[r²SCAN] W-site Zn in amorphous W50Si20N30, mean over sites (remark: not checked against measurements; a learned potential made the glass; some hops differ from the host atom's; only 2 sites gave a value; sites were chosen for an easy hop of the host's atom): solute–vacancy binding energy for an adjacent W vacancy (positive = attraction) = 0.27 eV, vacancy-assisted diffusion activation energy measured from the W self-diffusion value (difference of migration barriers, less the binding to the vacancy) = -1.80 eV
[PBEsol on r2SCAN geometries] W-site Nb in amorphous W50Si20N30, mean over sites (remark: not checked against measurements; a learned potential made the glass; some hops don't start from their lowest state; sites were chosen for an easy hop of the host's atom): solute–vacancy binding energy for an adjacent W vacancy (positive = attraction) = 0.20 eV, Em (hop into adjacent W vacancy) = 1.01 eV, vacancy-assisted diffusion activation energy measured from the W self-diffusion value (difference of migration barriers, less the binding to the vacancy) = -0.52 eV
[RPBE on r2SCAN geometries] W-site Pd in amorphous W2C, mean over sites (remark: not checked against measurements; a learned potential made the glass; only 1 site gave a value; sites were chosen for an easy hop of the host's atom): solute–vacancy binding energy for an adjacent W vacancy (positive = attraction) = -0.69 eV, Em (hop into adjacent W vacancy) = 0.76 eV, vacancy-assisted diffusion activation energy measured from the W self-diffusion value (difference of migration barriers, less the binding to the vacancy) = 0.48 eV